Simulation summary

PBEsol on HSE06 geometries predicts that a complex of a substitutional Ga impurity and Mn in an interstitial position in c-silicon (charge 0, spin 2, about Cs symmetry, nucleus: Mn with 9 Si at 2.45 to 2.80 Å and 1 Ga at 2.49 Å, part of the defect and with the most spin) (remark: transition-metal guests' couplings missed their lab check; the orbital term is left out, and may be large) has a ⁵⁵Mn Fermi contact parameter of -78.8 MHz and an axial hyperfine constant b(⁵⁵Mn) (A∥ = A_iso + 2b) of -8.47 MHz.

HSE06 hybrid DFT predicts that a Mn-on-Ge substitution in rutile germania (charge 0, spin 3/2, about D2h symmetry, nucleus: Mn with 6 O at 1.88 to 1.91 Å, part of the defect and with the most spin) (remark: transition-metal guests' couplings missed their lab check; the orbital term is left out, and may be large) has a ⁵⁵Mn Fermi contact parameter of -124 MHz and an axial hyperfine constant b(⁵⁵Mn) (A∥ = A_iso + 2b) of 5.38 MHz.